EAM (force field) predicts that PtAg3 [Pm-3m] (at 2 GPa) (remark: without LO-TO splitting) has an ω_max(Γ) of 198 cm⁻¹. PBEsol gives intermetallic Ta4CuPtAl4 [No. 38] (remark: without LO-TO splitting) an ω_max(Γ) of 356 cm⁻¹. HSE06 gives lutetium iridium silicide (LuIrSi3) [No. 107] (remark: without LO-TO splitting) an ω_max(Γ) of 447 cm⁻¹. r2SCAN predicts that MnRh2Al3 [P4/mmm] (remark: doubtful; without LO-TO splitting) has an ω_max(Γ) of 397 cm⁻¹.